HSE06 hybrid DFT predicts that an O vacancy near the SiO2/Si(001) interface (model 2) (1.4 Å into the Si from interface 1, total charge 0, reaction: Si-Si + H2 → Si-H + H-Si) (remark: one path at one site in one model; may include a change elsewhere in the stack; the reactants have a lower arrangement; not checked against measurements) has a forward barrier of 2.16 eV and a reaction energy (final less initial state) of 0.26 eV.
r²SCAN+rVV10 gives an N dangling bond (backed by two Si) near the interface of nitrided SiO2 on Si0.75Ge0.25(110) strained to Si (0.3 Å into the amorphous SiO2 from interface 2, total charge 0, reaction: N• + H2 → N-H + H) (remark: one path at one site in one model; the released atom ends up bonded, not free; the reactants have a lower arrangement; not checked against measurements) a forward barrier of 0.61 eV and a reaction energy (final less initial state) of -0.87 eV.
r²SCAN+rVV10 predicts that a near-interface dangling-bond defect on a Si atom bonded to three O atoms, in SiO2 on the polar (0001)/(000-1) surfaces of 4H-SiC (4.6 Å into the amorphous SiO2 from interface 1, the Si face, (0001), of 4H-SiC against SiO2, total charge 0, reaction: Si-H + H2O → Si-OH + H2) (remark: one path at one site in one model; not checked against measurements) has a forward barrier of 1.83 eV, a reverse barrier of 2.57 eV and a reaction energy (final less initial state) of -0.74 eV.